First-principles data

ordered Li3Sn0.5Ge0.5Sb3Te7 (R3) (temperature: 600, bands: hse06, carriers: electrons, doping: 19) was studied in strained cells' stresses (r2SCAN), where its longitudinal modulus used as AMSET input equals 50 GPa.
the silver palladium platinum sulfide Ag2PdPtS4 (C2/m) was studied in HSE06, where its calculated smallest direct band-gap energy Eg,dir equals 1.44 eV, its crystal density equals 6.48 g/cc and its E_hull (compound itself excluded from the hull) equals 46 meV per atom.
The (111) surface plane of copper mercury titanium telluride Cu2HgTiTe4 (P-42m) was studied in r2SCAN, where its surface energy equals 0.4 J m⁻².
Within Meep, on r2SCAN with the gap of HSE06, HfTiO4 (P2/c) is found to have an efficiency of one zone of a flat lens at a wavelength of 365 nm of 78 %.